[r2SCAN] PtCuGa [C2/m, no. 12]: states at the Fermi level per eV per atom of its element (Pt 5d) = 0.25, states at the Fermi level per eV per atom of its element (Cu 3d) = 0.10, states at the Fermi level per eV per atom of its element (Ga 4s) = 0.058, states at the Fermi level per eV per atom of its element (Ga 4p) = 0.26